DFT results

## MoP (space group P-6m2, No. 187), manganese interstitial defect (Mn_i)
optB86b-vdW on r2SCAN geometries results
remark: not checked against measurements
Mn defect formation energy (reference: elemental bulk Mn): 3.74 eV

## NiSi2 (space group Fm-3m, No. 225), ruthenium incorporated on the nickel sublattice (Ru_Ni), chemical-potential range limited by precipitation of the pure elements or by vacancies forming spontaneously, without other compounds as competing phases
PBEsol on r2SCAN geometries results
remark: not checked against measurements
dissolution energy of Ru from bulk Ru (Ni-rich): -0.41 eV
dissolution energy of Ru from bulk Ru (Si-rich): -1.77 eV

## extra Sn atom in amorphous SiO2 with one OH group per six Si, q = +2, EF = Eg/2 above the VBM, average of the lowest-energy sites of all cells
HSE06 on r2SCAN geometries results
remark: not checked against measurements; the glass is a bond-switching model
formation energy with μ_Sn set to the energy of an isolated Sn atom: -1.43 eV

## NbC (space group Fm-3m, No. 225), tin incorporated on the carbon sublattice (Sn_C)
r2SCAN meta-GGA results
remark: not checked against measurements
defect formation energy of dissolved Sn, carbon chemical potential from diamond, Sn from its bulk: 7.35 eV

## an extra Ge atom in hydrogenated amorphous silicon carbide (SiC:H) with 42% H, charge +2, Fermi level at mid-gap, mean over cells' lowest sites
r2SCAN meta-GGA results
remark: not checked against measurements; the glass is a bond-switching model; charge or spin leaves the guest in some cells
solution energy with respect to elemental bulk Ge: 4.22 eV
formation energy with μ_Ge set to the energy of an isolated Ge atom: 0.34 eV

## Ir atom inserted into amorphous ZnSnO3, q = -1, EF = Eg/2 above the VBM, average of the lowest-energy sites of all cells
HSE06 on r2SCAN geometries results
remark: not checked against measurements; a learned potential made the glass; charge or spin leaves the guest in some cells; an electronic state is unsure
formation energy with μ_Ir set to the energy of an isolated Ir atom: -2.27 eV

## TiAl3 (space group I4/mmm, No. 139), rhodium incorporated on the aluminum sublattice (Rh_Al), lowest-energy inequivalent site, rich limits bounded by the elemental phases or spontaneous vacancy formation, competing compounds not considered
RPBE on r2SCAN geometries results
remark: not checked against measurements
dissolution energy of Rh from bulk Rh (Ti-rich): -0.81 eV
dissolution energy of Rh from bulk Rh (Al-rich): -0.29 eV

## an extra Pb atom in hydrogenated amorphous silicon nitride (SiN:H) with 20% H, charge +2, Fermi level at mid-gap, mean over cells' lowest sites
r2SCAN+rVV10 on r2SCAN geometries results
remark: not checked against measurements; the glass is a bond-switching model; the guest binds to a flaw of the glass in some cells
solution energy with respect to elemental bulk Pb: 2.14 eV
formation energy with μ_Pb set to the energy of an isolated Pb atom: -0.96 eV

## CoSi2 (space group Fm-3m, No. 225), osmium incorporated on the silicon sublattice (Os_Si)
r2SCAN meta-GGA results
remark: not checked against measurements
solution energy of Os relative to bulk Os and bulk Si: 0.93 eV

## Pd2Si (space group P-62m, No. 189), sodium incorporated on the palladium sublattice (Na_Pd), lowest-energy inequivalent site
RPBE on r2SCAN geometries results
remark: not checked against measurements
solution energy of Na relative to bulk Na and bulk Pd: 0.98 eV

## V2N (space group P-31m, No. 162), titanium interstitial defect (Ti_i)
RPBE on r2SCAN geometries results
remark: not checked against measurements; it pushes an atom of V off its site
Ti defect formation energy (reference: elemental bulk Ti): 4.66 eV

## RuAl (space group Pm-3m, No. 221), bound I–vacancy pair, with the vacancy on the Al site,, I adjacent to 8 Ru and 6 Al, including the cost of creating the Al vacancy, relative to gas-phase I2 and pure aluminum
RPBE on rescaled r2SCAN geometries results
remark: not checked against measurements
dissolution energy neglecting zero-point vibrations: 3.67 eV
ΔE_sol (with r2SCAN ZPE correction): 3.70 eV

## Ni3Si (space group Pm-3m), Nb on Si's site, rich limits set by the pure elements or spontaneous vacancies, ignoring other compounds
r2SCAN meta-GGA results
remark: not checked against measurements
dissolution energy of Nb from bulk Nb (Ni-rich): -0.66 eV
dissolution energy of Nb from bulk Nb (Si-rich): 1.08 eV

## WSi2 (space group I4/mmm, No. 139), hafnium incorporated on the silicon sublattice (Hf_Si)
optB86b-vdW on r2SCAN geometries results
remark: not checked against measurements; may not be converged with the cell's size
solution energy of Hf relative to bulk Hf and bulk Si: 1.82 eV

## TaN (space group P-6m2), Be on N's site, rich limits set by the pure elements or spontaneous vacancies, ignoring other compounds
PBEsol on r2SCAN geometries results
remark: not checked against measurements; may not be converged with the cell's size
dissolution energy of Be from bulk Be (Ta-rich): 3.75 eV
dissolution energy of Be from bulk Be (N-rich): 6.41 eV

## ScAl (space group Pm-3m), Ta on Al's site
PBEsol on r2SCAN geometries results
remark: not checked against measurements
solution energy of Ta relative to bulk Ta and bulk Al: 0.69 eV

## Bi atom inserted into amorphous La2O3, q = -1, EF = Eg/2 above the VBM, average of the lowest-energy sites of all cells
r2SCAN+rVV10 on r2SCAN geometries results
remark: not checked against measurements; a learned potential made the glass; the glass settled further in some cells
solution energy with respect to elemental bulk Bi: 0.49 eV
formation energy with μ_Bi set to the energy of an isolated Bi atom: -2.06 eV

## amorphous As2Se3, one N2 molecule, at one cell's lowest site, centred 2.76 Å from the nearest atom of the undisturbed glass, closest contact N to Se 3.13 Å
PBE0-D3(BJ) on r2SCAN+rVV10 geometries results
remark: not checked against measurements; a learned potential made the glass
E_sol (vs. free gas, < 0 if bound): 0.01 eV

## Ru2Al3 (space group I4/mmm, No. 139), molybdenum incorporated on the ruthenium sublattice (Mo_Ru), chemical-potential range limited by precipitation of the pure elements or by vacancies forming spontaneously, without other compounds as competing phases
optB86b-vdW on r2SCAN geometries results
remark: not checked against measurements
dissolution energy of Mo from bulk Mo (Ru-rich): 1.93 eV
dissolution energy of Mo from bulk Mo (Al-rich): 0.26 eV

## Mo atom inserted into amorphous SrTiO3, in the 0 charge state, mean over the most stable site of each cell
HSE06 on r2SCAN geometries results
remark: not checked against measurements; a learned potential made the glass; an electronic state is unsure
formation energy with μ_Mo set to the energy of an isolated Mo atom: -2.36 eV

## Fe interstitial in carbon-doped oxide (SiCOH) with CH3:Si = 2:3, in the 0 charge state, mean over the most stable site of each cell
PBEsol on r2SCAN geometries results
remark: not checked against measurements; the glass is a bond-switching model
solution energy with respect to elemental bulk Fe: 4.28 eV
formation energy with μ_Fe set to the energy of an isolated Fe atom: -1.38 eV

## RhAl (space group Pm-3m), Mn on Rh's site
optB86b-vdW on r2SCAN geometries results
remark: not checked against measurements
solution energy of Mn relative to bulk Mn and bulk Rh: 1.46 eV

## Ta2N (space group P-31m, No. 162), magnesium incorporated on the tantalum sublattice (Mg_Ta)
PBEsol on r2SCAN geometries results
remark: not checked against measurements
solution energy of Mg relative to bulk Mg and bulk Ta: 1.17 eV

## Ta (space group P4_2/mnm, No. 136), substitutional chromium (Cr_Ta), lowest-energy inequivalent site
optB86b-vdW on r2SCAN geometries results
remark: not checked against measurements
Cr defect formation energy (reference: elemental bulk Cr): 0.10 eV

## a-Y2Si2O7, one H2O molecule, most favorable site in one cell, center to nearest glass atom 2.55 Å before insertion, shortest contact after insertion 1.66 Å for H–O
rev-vdW-DF2 on r2SCAN+rVV10 geometries results
remark: not checked against measurements; a learned potential made the glass; for the intact gas, which may also react with the glass
E_sol (vs. free gas, < 0 if bound): -1.06 eV

## Ni atom inserted into amorphous Ta3N5, q = +1, EF = Eg/2 above the VBM, average of the lowest-energy sites of all cells
r2SCAN meta-GGA results
remark: not checked against measurements; a learned potential made the glass
solution energy with respect to elemental bulk Ni: -0.36 eV
formation energy with μ_Ni set to the energy of an isolated Ni atom: -4.95 eV

## MoC (space group P-6m2, No. 187), silver incorporated on the molybdenum sublattice (Ag_Mo)
PBEsol on r2SCAN geometries results
remark: not checked against measurements
solution energy of Ag relative to bulk Ag and bulk Mo: 5.08 eV

## NbB2 (space group P6/mmm, No. 191), iron interstitial defect (Fe_i)
PBEsol on r2SCAN geometries results
remark: not checked against measurements; it pushes an atom of B off its site
Fe defect formation energy (reference: elemental bulk Fe): 4.96 eV

## IrAl (space group Pm-3m, No. 221), bound Br–vacancy pair, with the vacancy on the Al site,, Br coordination: 8 Ir + 6 Al, vacancy E_f included, Br ref.: HBr with H2 evolved, Al ref.: pure element
r2SCAN meta-GGA results
remark: not checked against measurements; the real crystal is probably full of vacancies, unlike this ideal one
dissolution energy neglecting zero-point vibrations: 7.67 eV
ZPE-corrected solution energy: 7.67 eV

## an extra Ge atom in amorphous Si2N2O, charge +1, Fermi level at mid-gap, mean over cells' lowest sites
r2SCAN+rVV10 on r2SCAN geometries results
remark: not checked against measurements; a learned potential made the glass; the guest binds to a flaw of the glass in some cells
solution energy with respect to elemental bulk Ge: 2.44 eV
formation energy with μ_Ge set to the energy of an isolated Ge atom: -1.62 eV

## amorphous TiSi2O6, one Ar atom, at one cell's lowest site, centred 3.23 Å from the nearest atom of the undisturbed glass, closest contact Ar to O 3.25 Å
r2SCAN on r2SCAN+rVV10 geometries results
remark: not checked against measurements; a learned potential made the glass
E_sol (vs. free gas, < 0 if bound): -0.07 eV

## a-Al3O3N, one triplet O2 molecule, most favorable site in one cell, center to nearest glass atom 2.18 Å before insertion, shortest contact after insertion 2.16 Å for O–Al
r2SCAN+rVV10 results
remark: not checked against measurements; a learned potential made the glass; the search can miss sites where the gas takes an electron or reacts; the gas is partly an ion, which semilocal DFT favours; another electronic state may be lower
E_sol (vs. free gas, < 0 if bound): 1.09 eV
ZPE correction to the solution energy: 0.06 eV